Compound & Space group & Theory & Result \\
\hline
Hf3Pd4Si4 & Immm & PBEsol & Voigt–Reuss–Hill shear modulus 93.24 GPa; Hill-averaged Young's modulus 239.5 GPa; VRH Poisson's ratio 0.284; polycrystalline longitudinal sound velocity 5.460 km/s; polycrystalline transverse sound velocity 2.999 km/s; θ$_D$ from the mean sound velocity 398.1 K \\
K$_2$ScH$_5$ & P4/mmm, no. 123 & LDA & enthalpy of formation -0.32 eV atom⁻¹ \\